Relaxed structures from a DFT study of Si3H8 adsorbed on Co/Si-terminated CoSi(100) precovered with 2.6 acac per nm²

They can include metastable forms and reference structures, such as a clean host or a free molecule. Learned potentials proposed many of the starting structures, and made any amorphous part.

A slab (C20Co64H36O8Si67), relaxed in rev-vdW-DF2 with the first 64 atoms held:
195
Lattice="12.4992 0 0 0 12.4992 0 0 0 27.5" pbc="T T F"
Co 0 2.219 6
Co 6.25 2.219 6
Co 3.125 5.344 6
Co 9.374 5.344 6
Co 0 8.469 6
Co 6.25 8.469 6
Co 3.125 11.594 6
Co 9.374 11.594 6
Si 0.983 0 6.055
Si 7.232 0 6.055
Si 4.107 3.125 6.055
Si 10.357 3.125 6.055
Si 0.983 6.25 6.055
Si 7.232 6.25 6.055
Si 4.107 9.374 6.055
Si 10.357 9.374 6.055
Si 4.687 0.58 6.874
Si 10.937 0.58 6.874
Co 2.468 1.562 6.929
Co 8.718 1.562 6.929
Si 1.562 3.704 6.874
Si 7.812 3.704 6.874
Co 5.593 4.687 6.929
Co 11.842 4.687 6.929
Si 4.687 6.829 6.874
Si 10.937 6.829 6.874
Co 2.468 7.812 6.929
Co 8.718 7.812 6.929
Si 1.562 9.954 6.874
Si 7.812 9.954 6.874
Co 5.593 10.937 6.929
Co 11.842 10.937 6.929
Co 4.687 2.468 8.21
Co 10.937 2.468 8.21
Co 1.562 5.593 8.21
Co 7.812 5.593 8.21
Co 4.687 8.718 8.21
Co 10.937 8.718 8.21
Co 1.562 11.842 8.21
Co 7.812 11.842 8.21
Si 0.58 1.562 8.264
Si 6.829 1.562 8.264
Si 3.704 4.687 8.264
Si 9.954 4.687 8.264
Si 0.58 7.812 8.264
Si 6.829 7.812 8.264
Si 3.704 10.937 8.264
Si 9.954 10.937 8.264
Co 5.344 0 9.138
Co 11.594 0 9.138
Si 3.125 0.983 9.084
Si 9.374 0.983 9.084
Co 2.219 3.125 9.138
Co 8.469 3.125 9.138
Si 0 4.107 9.084
Si 6.25 4.107 9.084
Co 5.344 6.25 9.138
Co 11.594 6.25 9.138
Si 3.125 7.232 9.084
Si 9.374 7.232 9.084
Co 2.219 9.374 9.138
Co 8.469 9.374 9.138
Si 0 10.357 9.084
Si 6.25 10.357 9.084
Co 0.022 2.231 10.425
Co 6.272 2.223 10.415
Co 3.129 5.349 10.41
Co 9.392 5.342 10.425
Co 0.015 8.479 10.426
Co 6.265 8.479 10.408
Co 3.123 11.591 10.428
Co 9.4 11.598 10.414
Si 7.239 0.003 10.467
Si 4.111 3.105 10.483
Si 10.368 3.118 10.491
Si 7.25 6.247 10.482
Si 0.971 6.254 10.495
Si 4.103 9.383 10.482
Si 10.365 9.371 10.494
Si 0.979 12.485 10.511
Si 4.682 0.548 11.31
Si 10.958 0.552 11.32
Co 2.488 1.519 11.347
Co 8.732 1.532 11.333
Si 1.589 3.672 11.303
Si 7.843 3.684 11.31
Co 5.6 4.694 11.302
Si 4.699 6.825 11.279
Si 10.94 6.791 11.33
Co 2.469 7.815 11.339
Co 8.714 7.803 11.338
Si 7.843 9.939 11.281
Co 5.571 10.937 11.335
Co 11.848 4.657 11.401
Si 1.567 9.922 11.351
Co 11.852 10.901 11.38
Co 7.841 11.819 12.546
Co 4.729 2.419 12.584
Co 10.978 2.452 12.58
Co 1.582 5.585 12.581
Co 7.856 5.599 12.616
Co 4.724 8.695 12.573
Co 10.952 8.67 12.583
Co 1.59 11.807 12.622
Si 3.731 4.667 12.723
Si 0.624 1.544 12.844
Si 6.839 1.483 12.774
Si 9.938 4.621 12.819
Si 6.85 7.727 12.796
Si 9.96 10.907 12.849
Si 0.567 7.758 12.882
Si 3.686 10.898 12.859
Co 2.332 3.02 13.418
Si 6.29 4.022 13.382
Si 3.193 7.111 13.418
Si 6.307 10.243 13.396
Si 9.469 0.893 13.539
Co 8.385 3.007 13.481
Co 5.348 6.142 13.541
Co 8.454 9.268 13.498
Co 5.372 12.392 13.543
Co 11.625 12.408 13.457
Si 0.22 3.969 13.582
Co 11.539 6.128 13.555
Si 9.454 7.174 13.608
Co 2.225 9.207 13.574
Si 0.088 10.249 13.628
Si 3.204 0.884 13.677
H 5.064 5.452 14.866
H 8.877 9.694 14.899
H 5.402 0.473 14.958
O 2.824 3.662 15.17
O 11.912 10.002 15.241
O 11.696 0.381 15.347
O 12.497 4.117 15.289
C 11.415 5.004 15.267
O 2.856 0.614 15.378
O 7.95 2.656 15.408
H 10.175 3.314 15.426
Si 7.215 9.035 15.405
C 9.363 0.76 15.546
C 11.668 6.428 15.531
O 2.466 9.23 15.51
Si 5.795 11.297 15.49
Si 5.995 6.96 15.565
O 9.416 7.158 15.556
H 9.057 12.205 15.726
H 9.269 4.798 15.783
C 10.24 4.303 15.889
C 10.771 0.857 16.044
H 0.146 6.666 15.971
C 8.346 1.696 16.107
C 10.505 6.987 16.19
H 6.957 6.09 16.341
H 6.942 11.764 16.331
C 2.598 3.516 16.399
H 4.672 10.977 16.421
C 2.371 1.003 16.532
C 12.072 9.78 16.517
H 2.787 5.639 16.605
H 4.905 7.223 16.564
C 2.038 9.133 16.691
H 7.733 9.363 16.8
H 9.941 9.79 16.848
H 1.115 11.837 16.867
C 2.277 2.286 17.032
H 10.464 4.161 16.964
H 11.967 2.215 17.157
C 0.699 9.308 17.159
C 2.696 4.758 17.253
C 10.86 10.163 17.324
H 10.781 11.259 17.337
H 6.647 1.546 17.398
C 11.167 1.483 17.352
H 4.063 9.111 17.43
C 1.939 12.35 17.381
C 7.744 1.55 17.48
H 2.763 11.628 17.472
C 10.454 7.108 17.679
C 3.06 8.831 17.768
H 10.331 1.964 17.869
H 3.573 4.711 17.919
H 1.798 4.853 17.886
H 8.076 0.639 17.993
H 11.591 0.707 18.01
H 3.068 7.747 17.971
H 9.63 7.751 18.008
H 1.964 2.356 18.075
H 8.014 2.431 18.085
H 10.263 6.09 18.064
H 11.416 7.437 18.089
H 0.591 9.21 18.241
H 1.612 0.164 18.381
H 10.915 9.814 18.361
H 2.819 9.345 18.71

A slab (C20Co64H36O8Si67), relaxed in rev-vdW-DF2 with the first 64 atoms held:
195
Lattice="12.4992 0 0 0 12.4992 0 0 0 32.5" pbc="T T F"
Co 0 2.219 6
Co 6.25 2.219 6
Co 3.125 5.344 6
Co 9.374 5.344 6
Co 0 8.469 6
Co 6.25 8.469 6
Co 3.125 11.594 6
Co 9.374 11.594 6
Si 0.983 0 6.055
Si 7.232 0 6.055
Si 4.107 3.125 6.055
Si 10.357 3.125 6.055
Si 0.983 6.25 6.055
Si 7.232 6.25 6.055
Si 4.107 9.374 6.055
Si 10.357 9.374 6.055
Si 4.687 0.58 6.874
Si 10.937 0.58 6.874
Co 2.468 1.562 6.929
Co 8.718 1.562 6.929
Si 1.562 3.704 6.874
Si 7.812 3.704 6.874
Co 5.593 4.687 6.929
Co 11.842 4.687 6.929
Si 4.687 6.829 6.874
Si 10.937 6.829 6.874
Co 2.468 7.812 6.929
Co 8.718 7.812 6.929
Si 1.562 9.954 6.874
Si 7.812 9.954 6.874
Co 5.593 10.937 6.929
Co 11.842 10.937 6.929
Co 4.687 2.468 8.21
Co 10.937 2.468 8.21
Co 1.562 5.593 8.21
Co 7.812 5.593 8.21
Co 4.687 8.718 8.21
Co 10.937 8.718 8.21
Co 1.562 11.842 8.21
Co 7.812 11.842 8.21
Si 0.58 1.562 8.264
Si 6.829 1.562 8.264
Si 3.704 4.687 8.264
Si 9.954 4.687 8.264
Si 0.58 7.812 8.264
Si 6.829 7.812 8.264
Si 3.704 10.937 8.264
Si 9.954 10.937 8.264
Co 5.344 0 9.139
Co 11.594 0 9.139
Si 3.125 0.983 9.084
Si 9.374 0.983 9.084
Co 2.219 3.125 9.139
Co 8.469 3.125 9.139
Si 0 4.107 9.084
Si 6.25 4.107 9.084
Co 5.344 6.25 9.139
Co 11.594 6.25 9.139
Si 3.125 7.232 9.084
Si 9.374 7.232 9.084
Co 2.219 9.374 9.139
Co 8.469 9.374 9.139
Si 0 10.357 9.084
Si 6.25 10.357 9.084
Co 0.006 2.221 10.413
Co 6.27 2.221 10.42
Co 3.14 5.361 10.422
Co 9.387 5.355 10.417
Co 0.013 8.458 10.422
Co 6.244 8.457 10.433
Co 3.144 11.605 10.401
Co 9.399 11.614 10.418
Si 0.988 0.013 10.457
Si 7.241 0.004 10.483
Si 4.105 3.127 10.497
Si 10.347 3.124 10.508
Si 0.978 6.249 10.504
Si 7.233 6.246 10.5
Si 4.101 9.334 10.543
Si 10.356 9.357 10.499
Si 4.712 0.579 11.262
Si 10.951 0.567 11.3
Si 1.569 3.672 11.316
Si 7.824 3.693 11.324
Co 5.598 4.649 11.299
Co 11.839 4.643 11.312
Si 4.697 6.827 11.305
Si 10.936 6.811 11.299
Co 8.733 7.789 11.348
Si 1.57 9.935 11.289
Si 7.846 9.927 11.308
Co 5.61 10.85 11.349
Co 11.845 10.898 11.289
Co 2.493 1.547 11.357
Co 8.736 1.56 11.388
Co 2.49 7.784 11.395
Co 1.593 11.865 12.506
Co 7.867 11.854 12.543
Co 4.728 2.496 12.612
Co 10.969 2.468 12.624
Co 1.575 5.534 12.57
Co 7.849 5.577 12.585
Co 10.987 8.715 12.622
Si 0.585 1.564 12.749
Si 3.687 11.006 12.706
Si 6.85 1.578 12.797
Si 6.885 7.781 12.843
Co 4.713 8.685 12.826
Si 9.987 10.937 12.837
Si 3.709 4.616 12.887
Si 9.966 4.66 12.896
Si 0.62 7.812 12.867
Co 5.349 6.174 13.339
Co 11.62 6.193 13.34
Co 5.395 12.46 13.275
Si 0.11 10.318 13.422
Co 11.656 12.424 13.382
Co 2.168 2.988 13.529
Si 3.185 6.996 13.541
Co 8.521 9.29 13.457
Co 2.243 9.389 13.475
Si 6.416 10.327 13.5
Si 3.326 0.877 13.568
Si 9.56 0.874 13.623
Co 8.403 3.056 13.553
Si 0.056 4.051 13.589
Si 6.297 4.069 13.56
Si 9.481 7.138 13.627
C 4.809 9.164 14.935
O 5.642 10.331 15.025
H 0.255 0.281 15.243
O 2.811 0.811 15.207
C 1.811 1.797 15.195
C 8.082 1.937 15.247
O 2.727 7.186 15.197
C 3.397 9.513 15.225
O 9.141 1.011 15.292
O 8.489 9.796 15.331
H 6.661 0.31 15.393
O 6.221 4.244 15.408
O 9.164 6.97 15.365
C 2.376 8.539 15.365
O 0.103 4.188 15.454
C 2.239 3.137 15.599
C 8.413 3.323 15.617
H 6.524 8.025 15.602
H 3.233 10.509 15.655
C 0.537 1.214 15.782
H 5.937 1.904 15.769
H 12.183 1.899 15.79
H 4.976 7.121 15.755
C 5.453 8.109 15.835
C 6.844 1.296 15.851
H 3.239 3.219 16.036
C 1.277 4.081 16.023
C 7.364 4.191 16.035
H 0.316 8.243 15.965
H 9.395 3.477 16.077
H 11.667 6.192 16.051
C 1.229 8.744 16.317
C 9.957 7.393 16.351
H 1.015 9.816 16.437
C 9.053 9.729 16.452
H 0.772 0.905 16.818
H 1.604 6.032 16.784
H 7.063 1.117 16.92
H 7.375 6.131 16.919
C 10.929 6.384 16.852
H 5.361 8.45 16.886
C 9.888 8.649 16.894
H 9.185 11.813 16.909
H 10.445 5.414 17.034
C 1.553 5 17.162
C 7.464 5.078 17.229
H 1.493 8.33 17.309
C 8.815 10.889 17.383
H 7.728 11.016 17.509
H 2.503 4.755 17.652
H 8.401 4.932 17.779
H 11.458 6.72 17.753
H 10.483 8.829 17.79
H 0.732 4.938 17.893
H 6.613 4.862 17.896
H 9.286 10.748 18.363
H 11.152 3.685 19.141
H 9.156 2.426 19.696
Si 10.386 3.058 20.263
H 11.233 1.994 20.878
H 8.923 5.693 21.226
Si 9.798 4.663 21.872
H 11.032 5.356 22.361
H 7.465 2.959 23.193
Si 8.667 3.697 23.685
H 9.561 2.731 24.39
H 8.224 4.739 24.658
